First-principles data

Crystal	Space group	System	Functional	Remark	Result
ordered Mg₀.₂₅Zn₀.₇₅Se	#156	-	PBEsol	-	conduction-band effective mass 0.11 m_0
intermetallic RuIn₃	#136	-1.6% uniaxial strain along [100]	HSE06	-	calculated smallest direct gap 1.150 eV; energy difference ΔE with respect to the unstrained lattice 2.587 meV/atom; uniaxial stress (tension positive) -2.097 GPa
MgCl2	-	sheet, -0.5% biaxial strain in its plane	LDA	-	electron affinity 2.2 eV
BaCuCrAs2	I-4m2	spins up-up-down	HISS	-	calculated electronic band gap 0.0 eV
SrRh2SiGe	Fmm2	I4mm order	r²SCAN	-	cell volume per atom 19 Å^3/atom
NbZrInC	P-3m1	-	r²SCAN+SOC	-	density of electronic states g(E) within roughly 0.2 eV on either side of the Fermi level 0.313 states/eV per atom
Ba2Pd4AuSb3	P-4m2	-	r²SCAN+SOC	-	density of electronic states g(E) within roughly 0.2 eV on either side of the Fermi level 0.486 states/eV per atom
double perovskite Ba₂MnMoO₆	#225	-	vdW-DF-cx	-	calculated electronic band gap 0.0 eV
K₃TeO₃F₃	#146	-	GAM	-	cell volume per atom 18 Å^3/atom
V₂OH₂F₂	#15	+1.2% shear strain between [010] and [001]	PBEsol	-	magnetic moment per atom 0.6 μ_B/atom
B₄BiAsSb₂	#38	+1.6% biaxial strain in the (001) plane	PBEsol	-	cell volume per atom 18 Å^3/atom
manganese iron cobalt germanide MnFeCo₂Ge₂	#26	-	PBEsol	-	density of electronic states g(E) within roughly 0.4 eV on either side of the Fermi level 0.829 states/eV per atom; spin polarisation of the electronic states near the Fermi level -38.99 %; maximum local spin moment 2.951 μB
intermetallic Ag₅Cu₃	#123	-	PET-MAD-S 1.6 (machine-learned potential)	-	bulk elastic modulus 98 GPa
SbGaO3	R3m	-	vdW-DF-cx	doubtful: it includes the strain energy of another functional's geometry	ΔEf -1.6 eV atom⁻¹
intermetallic Hf₅MnRh₄	#123	-	HSE06	-	ΔEf -0.7 eV atom⁻¹
ordered InP₀.₈As₀.₂	#166	-	GFN1-xTB (tight binding)	-	cell volume per atom 20 Å^3/atom